Computed values

formula	space group	theory	average electronic part of the relative permittivity	direction-averaged n(0)	ne − no
trigonal Na2LiRhH6	P-3m1, #164	DFT-PBEsol	3.275	1.810	0.019